First-principles data

Task: estimate the LAK result for LaZrB4 (space group P6/mmm).
Answer: density of states within about 0.2 eV of the Fermi level 0.267 states/eV per atom